DFT results

r²SCAN predicts that K7Ca8Bi8CdCl48 (P-3) (remark: the magnetic order is undecided) has a largest atom-resolved magnetic moment of 0.41 Bohr magnetons, a magnetisation μ_0M of 0.01 T and an energy of the lowest non-ferromagnetic order relative to the ferromagnetic state of 0.0 meV per magnetic atom.